First-principles data

- Rb2AgCrI6 [P-3m1], spins alternating (10-10) planes: r2SCAN meta-GGA net moment 0.00 μB/atom
- Mn3Al [P63/mmc], on the lattice of Mn3Ga: MS-PBEl net moment 1.41 μB/atom
- V2FeSi2 [P4/mbm, No. 127]: DFT (PBEsol) net moment 0.26 μB/atom
- Pt3RhCoLa [Imma, No. 74]: vdW-DF-cx (remark: not the ground state) net moment 0.27 μB/atom
- Cu3Pt2Co2 [C2/m, No. 12], -0.75% biaxial strain in the (001) plane: HSE03 net moment 0.68 μB/atom
- AlFe3 [Fm-3m, No. 225], -2% biaxial strain in the (111) plane: HSE06 hybrid DFT net moment 1.98 μB/atom; vs measured: unstrained AlFe3 (Fm-3m): saturation moment per atom 1.3 μB
- C15 Ni2Pu: LDA (VWN) net moment 1.68 μB/atom
- MoAg2 [Immm]: r2SCAN+D3(BJ) (remark: doubtful) net moment 0.39 μB/atom